* a-HfO₂ slab with 6.7 surface OH per nm², reaction O-H* + Hf(NMe2)4 → O-Hf(NMe2)3* + HNMe2 (Hf(NMe2)4 = tetrakis(dimethylamido)hafnium) at a full inhibitor layer of dichlorodimethylsilane (bound by SiMe2Cl2 + H* → SiC2H6Cl* + HCl; 3.3 per nm²), 1.19 nm² periodic slab model: ωB97M-V//r2SCAN+rVV10 (remark: not checked against measurements; a surface atom is drawn up, over an unknown barrier; one patch of a glass that a learned potential made) adsorbed-product state energy with respect to the isolated reactants 0.74 eV, ΔE, separated reactants → separated products 1.30 eV
* TiN(111), with a full layer of O in the places of the next N, and H on one O in three, carrying the product of O-H* + Ru(acac)2(CO)2 → O-Ru(acac)(CO)2* + Hacac, reaction Ru(acac)(CO)2* + H2 → RuH(CO)2* + Hacac, A = 1.62 nm², P = 10 Pa: transition-state theory on optB88-vdW//r2SCAN+rVV10 (remark: not checked against measurements; the precursor's own reaction is doubtful) base-10 logarithm of the per-site net rate in s⁻¹ at 150 °C, assuming no competing reactions -10.8, base-10 logarithm of the per-site net rate in s⁻¹ at 250 °C, assuming no competing reactions -8.2, base-10 logarithm of the per-site net rate in s⁻¹ at 350 °C, assuming no competing reactions -6.5, base-10 logarithm of the per-site net rate in s⁻¹ at 450 °C, assuming no competing reactions -5.2
* bare tungsten(110), MoO2Br2 adsorbed on a full inhibitor layer of butanethiol (bound by BuSH → C4H9S* + ½ H2; 6.1 per nm²), less one molecule per cell,, A = 1.48 nm², P = 10 Pa: transition-state theory on r2SCAN+rVV10 (remark: not checked against measurements; it binds more strongly between the inhibitors; the adsorbed precursor is ionized, so this holds only at about one per cell; the reference layer relaxed to a lower form; with estimated vibrations) log10 of the equilibrium fractional coverage of the molecular (non-dissociated) precursor state at 400 °C, ignoring its reactions -5.7
* bare Ru(0001), reaction HfCl4 → HfCl3* + Cl* at a full inhibitor layer of benzenethiol (bound by PhSH → C6H5S* + ½ H2; 1.9 per nm²), less one molecule per cell,, 1.57 nm² cell, gas at 10 Pa: transition-state theory on r2SCAN+rVV10 (remark: not checked against measurements; the product can fall back, so it assumes a further step that takes 1 s; with estimated vibrations) base-10 logarithm of the per-site net rate in s⁻¹ at 150 °C, assuming no competing reactions -1.2, base-10 logarithm of the per-site net rate in s⁻¹ at 250 °C, assuming no competing reactions -0.9, base-10 logarithm of the per-site net rate in s⁻¹ at 350 °C, assuming no competing reactions -0.6
* bare molybdenum(110), reaction MoCl5 → MoCl4* + Cl* at a full inhibitor layer of iodoethane (bound by EtI → C2H5* + I*; 2.6 per nm²), less one molecule per cell,, 1.54 nm² periodic slab model: optB88-vdW//r2SCAN+rVV10 (remark: not checked against measurements; its electronic state is in doubt; the inhibitors move aside, over an unknown barrier) adsorbed-product state energy with respect to the isolated reactants -5.46 eV
* a-SiO₂ slab with 4.1 surface OH per nm², reaction O-[C3H9Si]* + ZrCp(NMe2)3 → O-Zr(C5H5)(NMe2)2* + [C3H9Si]NMe2 (ZrCp(NMe2)3 = (cyclopentadienyl)tris(dimethylamido)zirconium) at a full inhibitor layer of (dimethylamino)trimethylsilane (bound by SiMe3(NMe2) + H* → SiC3H9* + C2H7N; 2.8 per nm²), less one molecule per cell,, 1.45 nm² periodic slab model: ωB97M-V//r2SCAN+rVV10 (remark: not checked against measurements; a spectator ligand has slipped on or left its metal; one patch of a glass that a learned potential made; the slab has a lower form) adsorbed-product state energy with respect to the isolated reactants -0.13 eV
* amorphous Si3N4 with 4.3 F and 4.3 NH per nm², reaction Mo(PhEt)2 → Mo(PhEt)* + PhEt (Mo(PhEt)2 = bis(ethylbenzene)molybdenum), 1.16 nm² cell: ωB97M-V//r2SCAN+rVV10 (remark: not checked against measurements; a structure isn't fully relaxed; its edge-sharing tetrahedra may be unusually reactive; one patch of a glass that a learned potential made; the slab has a lower form) ΔE, separated reactants → separated products 1.13 eV
* Si(100)-2×1 fully covered by H–Si–Si–NH₂ dimers with the same orientation along the row, tricarbonyl(trimethylenemethane)ruthenium adsorbed on a full inhibitor layer of butanethiol (bound by BuSH + NH2* → C4H9S* + NH3; 3.4 per nm²), A = 1.18 nm², P = 10 Pa: transition-state theory on optB88-vdW//r2SCAN+rVV10 (remark: not checked against measurements; with estimated vibrations) log10 of the equilibrium fractional coverage of the molecular (non-dissociated) precursor state at 250 °C, ignoring its reactions -8.6
* amorphous MoO₃ with 4.1 OH/nm² (model of the native oxide on Mo), tricarbonyl(trimethylenemethane)ruthenium adsorbed on a full inhibitor layer of pyridine (bound by pyridine → C5H4N* + H*; 2.0 per nm²), less one molecule per cell,, 1.46 nm² periodic slab model: rev-vdW-DF2//r2SCAN+rVV10 (remark: not checked against measurements; one patch of a glass that a learned potential made) non-dissociative adsorption energy (negative if bound) -0.66 eV
* bare Cu(111), reaction Ir(MeCp)(chd) → Ir(chd)* + MeCp* (Ir(MeCp)(chd) = (1,3-cyclohexadiene)(methylcyclopentadienyl)iridium) at a full inhibitor layer of aniline (bound by aniline → C6H6N* + ½ H2; 5.4 per nm²), less one molecule per cell,, 1.48 nm² cell: rev-vdW-DF2//r2SCAN+rVV10 (remark: not checked against measurements; a surface atom is drawn up, over an unknown barrier; from a constrained structure, not a true saddle; the inhibitors move aside, over an unknown barrier) transition-state energy relative to the separated reactants 2.65 eV, E_a from the adsorbed state 3.21 eV, increase in TS energy caused by the inhibitor, relative to the uninhibited surface, each at its best site 2.39 eV
* a-Ta₂O₅ slab with 4.7 surface OH per nm², reaction O-H* + MoCp2H2 → O-MoH(C5H5)2* + H2 (MoCp2H2 = bis(cyclopentadienyl)dihydridomolybdenum), A = 1.27 nm², P = 10 Pa: transition-state theory on ωB97M-V//r2SCAN+rVV10 (remark: r2SCAN+rVV10 missed its lab check on sticking probabilities; a lower path may exist; a structure isn't fully relaxed; one patch of a glass that a learned potential made; the slab has a lower form) Arrhenius activation energy referenced to the adsorbed state at 250 °C 1.52 eV, log10 of the forward rate constant from the adsorbed state (s⁻¹) at 250 °C -1.8, log k_b (base 10, backward reaction, s⁻¹) at 250 °C -0.9, log10 of the reaction probability at 250 °C -6.2